Computed values

Q: What does r²SCAN+rVV10 give for BiAuO(SO$_{4}$) (P2$_{1}$/c)?
A: The net spin moment is 0.00 Bohr magnetons per atom.